crystal & space group & functional & remark & result \\
\hline
BiY$_6$O$_{12}$ & No. 148 & PBEsol & - & density of states within about 0.4 eV of the Fermi level 0.577 states/eV per atom \\
InMg$_2$Sr & No. 216 & LDA & doubtful & density of states within about 0.2 eV of the Fermi level 0.398 states/eV per atom; mean Fermi velocity 7.111 10⁵ m/s \\